## TiSiO4 (Cmmm, orthorhombic)
PBE results
electron band mass: 0.83 m_0

## KNaAlGaTe4 (I222, orthorhombic)
PBEsol results
electron band mass: 0.26 m_0

## InGaSeTe (Cm, monoclinic), 2D sheet, 2-layer
PBE+D3(BJ) results
electron band mass: 0.17 m_0

## SnSi2N4 (Pm, monoclinic)
r²SCAN results
electron band mass: 0.40 m_0

## AgMg2GaSe2S2 (Pmn21, orthorhombic)
mBJ results
electron band mass: 0.28 m_0

## ScIn2GaO6 (R3)
LDA results
electron band mass: 0.29 m_0

## PbZnO2 (lead zinc oxide) (P4mm, tetragonal), 2D sheet, 2-layer
PBE results
electron band mass: 0.38 m_0

## TaNbV2O10 (Pm)
r²SCAN results
remark: doubtful
electron band mass: 1.56 m_0

## BiTeI (P3m1, trigonal), 2D sheet, 3-layer
r²SCAN+D3(BJ) results
electron band mass: 0.32 m_0

## ordered Mg0.6Zn0.4O (C2/m, monoclinic)
PBE+U results
electron band mass: 0.29 m_0

## SnSiGe4C6 (Cm, monoclinic)
SCAN results
electron band mass: 0.32 m_0

## Rb2H4ZnCdO2I6 (P1, triclinic)
LDA results
electron band mass: 0.29 m_0

## ScFeCl6 (R3)
rev-vdW-DF2 results
remark: doubtful
electron band mass: 4.18 m_0

## YInAl2O6 (yttrium indium aluminum oxide) (R32, rhombohedral)
LAK results
electron band mass: 0.38 m_0

## Bi2O2IBr (Pmn21, orthorhombic)
PBEsol results
electron band mass: 0.57 m_0

## ordered AlAs0.8Sb0.2 (I-4m2, tetragonal)
r²SCAN results
electron band mass: 0.35 m_0

## Bi2Sb4Se6Te3 (C2/m, monoclinic)
r²SCAN+D3(BJ) results
electron band mass: 0.14 m_0

## GaAlS3 (Cc)
PBEsol results
electron band mass: 0.30 m_0

## Ge2ZrTiO6 (I4mm)
PBEsol results
electron band mass: 0.43 m_0

## Hg2Zn3S4Se (Imm2, orthorhombic)
LDA results
electron band mass: 0.07 m_0

## Ba2Sr2MoRuO8 (Amm2, orthorhombic)
r²SCAN results
electron band mass: 0.69 m_0

## Cs3KAg2Bi2 intermetallic (Pm, monoclinic)
PBE results
electron band mass: 0.18 m_0

## LaYAl2O6 (lanthanum yttrium aluminum oxide) (R32, rhombohedral)
LDA results
electron band mass: 1.51 m_0

## 2H-WTe2 (P63/mmc, hexagonal), 2D sheet, 3-layer
revTPSS results
electron band mass: 0.44 m_0